According to B2GP-PLYP-D3(BJ)//ωB97X-D3(BJ), the CF3O⁻ + CF3 channel of dissociative attachment to CF3OCF3 in the gas phase (parent molecule: bis(trifluoromethyl) ether) (remark: not checked against measurements) has a thermochemical threshold energy at 0 K of -0.07 eV.
At the r²SCAN-D4//ωB97X-D3(BJ) level, the gas-phase dissociative electron attachment e⁻ + MoMeF → MoMe⁻ + F (remark: not checked against measurements) shows a thermochemical threshold energy at 0 K of 4.83 eV.
According to B2GP-PLYP-D3(BJ)//ωB97X-D3(BJ), dissociative ionization of gas-phase CHBrI by electron impact to give CHI⁺ + Br + 2e⁻ (remark: not checked against measurements) has a thermochemical threshold energy at 0 K of 11.56 eV.
At the r²SCAN-D4//ωB97X-D3(BJ) level, the Br⁻ + SiFCl2⁺ ion-pair channel of gas-phase SiFCl2Br under electron impact (remark: not checked against measurements) shows a thermochemical threshold energy at 0 K of 8.90 eV.
According to ωB97M-V//ωB97X-D3(BJ), the gas-phase dissociative electron attachment e⁻ + Si(NMe2)(OEt) → Si(OEt) + NMe2⁻ (remark: not checked against measurements) has a thermochemical threshold energy at 0 K of 3.53 eV.
At the PBE0-D3(BJ)//ωB97X-D3(BJ) level, the gas-phase ion-pair formation e⁻ + ZnEt(NHMe) → ZnEt⁻ + NHMe⁺ (rearranged) + e⁻ (remark: not checked against measurements) shows a thermochemical threshold energy at 0 K of 8.41 eV.
According to ωB97M-V//ωB97X-D3(BJ), the H⁻ + AlF⁺ ion-pair channel of gas-phase AlHF under electron impact (remark: not checked against measurements) has a thermochemical threshold energy at 0 K of 10.22 eV.
At the r²SCAN-D4//ωB97X-D3(BJ) level, the gas-phase dissociative ionization e⁻ + GaCl2(NH2) → GaCl(NH2) + Cl⁺ + 2 e⁻ (remark: not checked against measurements) shows a thermochemical threshold energy at 0 K of 17.32 eV.
According to B2GP-PLYP-D3(BJ)//ωB97X-D3(BJ), electron-impact cracking of TaCl(OH) gas to TaCl⁺ + OH + 2e⁻ (remark: not checked against measurements; a ground state's spin is unsure) has a thermochemical threshold energy at 0 K of 13.10 eV.
At the PBE0-D3(BJ)//ωB97X-D3(BJ) level, the gas-phase dissociative electron attachment e⁻ + Ge(allyl)2 → Ge(allyl) + allyl⁻ (remark: not checked against measurements) shows a thermochemical threshold energy at 0 K of 1.53 eV.
At the r²SCAN-D4//ωB97X-D3(BJ) level, the gas-phase dissociative electron attachment e⁻ + NbF4(NHMe) → NbF3(NHMe)⁻ + F (remark: not checked against measurements) shows a thermochemical threshold energy at 0 K of 4.82 eV.
At the r²SCAN-D4//ωB97X-D3(BJ) level, the gas-phase ion-pair formation e⁻ + ZnMe(O2CH) → Zn(O2CH)⁻ (rearranged) + CH3⁺ + e⁻ (remark: not checked against measurements) shows a thermochemical threshold energy at 0 K of 11.22 eV.
At the r²SCAN-D4//ωB97X-D3(BJ) level, the gas-phase dissociative electron attachment e⁻ + InMe2(StBu) → InMe(StBu) + CH3⁻ (remark: not checked against measurements) shows a thermochemical threshold energy at 0 K of 2.49 eV.
According to PBE0-D3(BJ)//ωB97X-D3(BJ), the gas-phase dissociative ionization e⁻ + InH2Ph → InHPh + H⁺ + 2 e⁻ (remark: not checked against measurements) has a thermochemical threshold energy at 0 K of 16.56 eV.
According to CCSD(T)//ωB97X-D3(BJ), the gas-phase dissociative electron attachment e⁻ + MeOH → OCH3 + H⁻ (parent molecule: methanol) (remark: not checked against measurements) has a thermochemical threshold energy at 0 K of 3.72 eV.
At the B2GP-PLYP-D3(BJ)//ωB97X-D3(BJ) level, the gas-phase DEA reaction GeFI3 + e⁻ → GeI3 + F⁻ (remark: not checked against measurements) shows a thermochemical threshold energy at 0 K of 1.40 eV.
According to ωB97M-V//ωB97X-D3(BJ), the reaction CClBrI2(g) + e⁻ → CClI2⁻(g) + Br(g) (remark: not checked against measurements) has a thermochemical threshold energy at 0 K of -0.11 eV.
According to PBE0-D3(BJ)//ωB97X-D3(BJ), the gas-phase dissociative ionization e⁻ + Ti(SiH3)Cl3 → TiCl3 + SiH3⁺ + 2 e⁻ (remark: not checked against measurements) has a thermochemical threshold energy at 0 K of 9.84 eV.
According to r²SCAN-D4//ωB97X-D3(BJ), the gas-phase dissociative electron attachment e⁻ + Sn(CH2Ph)Cl3 → SnCl3 + CH2Ph⁻ (remark: not checked against measurements) has a thermochemical threshold energy at 0 K of 1.30 eV.
According to ωB97M-V//ωB97X-D3(BJ), electron-impact cracking of GaH2(NiPr2) gas to GaH2⁺ + NiPr2 + 2e⁻ (remark: not checked against measurements) has a thermochemical threshold energy at 0 K of 10.32 eV.
According to r²SCAN-D4//ωB97X-D3(BJ), the gas-phase dissociative electron attachment e⁻ + BCl(NH2)2 → B(NH2)2⁻ + Cl (remark: not checked against measurements) has a thermochemical threshold energy at 0 K of 5.29 eV.
At the PBE0-D3(BJ)//ωB97X-D3(BJ) level, the gas-phase EI fragmentation Rh(NH2) + e⁻ → [NH2]⁺ + Rh + 2e⁻ (remark: not checked against measurements; a ground state's spin is unsure; an atom's spin-orbit lowering may be too small) shows a thermochemical threshold energy at 0 K of 13.60 eV.
According to B2GP-PLYP-D3(BJ)//ωB97X-D3(BJ), the gas-phase dissociative electron attachment e⁻ + Al(SiCl3)Cl2 → AlCl2 + SiCl3⁻ (remark: not checked against measurements) has a thermochemical threshold energy at 0 K of 0.14 eV.
At the PBE0-D3(BJ)//ωB97X-D3(BJ) level, the reaction Mo(O)H(g) + e⁻ → MoH⁻(g) + O(g) (remark: not checked against measurements; a ground state's spin is unsure) shows a thermochemical threshold energy at 0 K of 5.26 eV.
At the B2GP-PLYP-D3(BJ)//ωB97X-D3(BJ) level, the gas-phase dissociative electron attachment e⁻ + GeH2(SMe2) → GeH2⁻ + Me2S (remark: not checked against measurements) shows a thermochemical threshold energy at 0 K of 0.01 eV.
At the PBE0-D3(BJ)//ωB97X-D3(BJ) level, electron-impact production of S⁺ from gaseous TiS with neutral Ti and 2 free electrons in the final state (remark: not checked against measurements; a ground state's spin is unsure) shows a thermochemical threshold energy at 0 K of 15.30 eV.
At the CCSD(T)//ωB97X-D3(BJ) level, the gas-phase dissociative ionization e⁻ + TeHPh → TePh⁺ + H + 2 e⁻ (remark: not checked against measurements) shows a thermochemical threshold energy at 0 K of 10.62 eV.
At the ωB97M-V//ωB97X-D3(BJ) level, dissociative electron ionisation of an isolated TeO2F molecule giving neutral TeO2, F⁺ and 2 outgoing electrons (remark: not checked against measurements; unsure, as CCSD(T) disagrees) shows a thermochemical threshold energy at 0 K of 20.01 eV.
According to PBE0-D3(BJ)//ωB97X-D3(BJ), the gas-phase dissociative electron attachment e⁻ + Si(CF3)4 → Si(CF3)3⁻ + CF3 (remark: not checked against measurements) has a thermochemical threshold energy at 0 K of -0.07 eV.
At the ωB97M-V//ωB97X-D3(BJ) level, the gas-phase dissociative ionization e⁻ + ZrCl4(SMe2) → ZrCl4 + Me2S⁺ + 2 e⁻ (remark: not checked against measurements) shows a thermochemical threshold energy at 0 K of 9.34 eV.
According to CCSD(T)//ωB97X-D3(BJ), the gas-phase dissociative ionization e⁻ + AlMe3(CO) → AlMe2(CO) + CH3⁺ + 2 e⁻ (remark: not checked against measurements) has a thermochemical threshold energy at 0 K of 12.96 eV.
According to CCSD(T)//ωB97X-D3(BJ), the gas-phase dissociative ionization e⁻ + SnH3(NMe2) → SnH3⁺ + NMe2 + 2 e⁻ (remark: not checked against measurements) has a thermochemical threshold energy at 0 K of 10.25 eV.